Calculated properties

Compound & Symmetry & Case & Method & Remark & Result \\
\hline
ZnInGaO4 & R3m & Ba on In's site, with the pure elements as reservoirs & HSE06 & not checked against measurements & defect formation energy at the valence band maximum (q = +1) 0.67 eV \\
ordered Ga$_{0.75}$Al$_{0.25}$P & #215 & silicon atom occupying a phosphorus lattice site, an ordered alloy, in the growth that favours it most, with chemical potentials relative to the elements of 0 eV for Si and -1.05 eV for P & r2SCAN with HSE06 band edges & not checked against measurements & defect formation energy at the valence band maximum (q = -1) 1.85 eV; energy of defect formation with the Fermi level at the gap centre 0.71 eV \\
InAlP2 & P-4m2 & Mo on In's site, in the growth that favours it most, with chemical potentials relative to the elements of -1.16 eV for Mo and -0.5 eV for In & r2SCAN with HSE06 band edges & not checked against measurements & defect formation energy at the valence band maximum (q = +3) 2.26 eV; defect formation energy at the valence band maximum (q = +2) 1.65 eV; defect formation energy at the valence band maximum (q = +1) 1.63 eV; defect formation energy at the valence band maximum (q = 0) 2.88 eV; defect formation energy at the valence band maximum (q = -1) 4.74 eV; defect formation energy at the valence band maximum (q = -2) 7.33 eV \\
ordered GeSe$_{0.25}$S$_{0.75}$ & #2 & barium atom occupying a germanium lattice site, an ordered alloy, on the 2i site with 3 S neighbours at a mean 2.44 Å, in the growth that favours it most, with chemical potentials relative to the elements of -5.01 eV for Ba and 0 eV for Ge & r2SCAN+rVV10 with HSE06 band edges & not checked against measurements & defect formation energy at the valence band maximum (q = 0) 1.04 eV; energy of defect formation with the Fermi level at the gap centre 1.04 eV \\